Q: What does rev-vdW-DF2 give for atomic H adsorbed on Ru(10-15) precovered with 2.4 ethylbenzene per nm² (1.69 nm² cell, PhEt: ethylbenzene)?
A: The d_min(H–Ru), adsorbate H to surface Ru is 1.78 angstrom.

Task: estimate the rev-vdW-DF2 result for atomic H adsorbed on Ru/Si-terminated CsCl-type RuSi(110) precovered with 2.1 tmm per nm² (0.97 nm² cell, tmm: trimethylenemethane).
Answer: d_min(H–Ru), adsorbate H to surface Ru 1.64 angstrom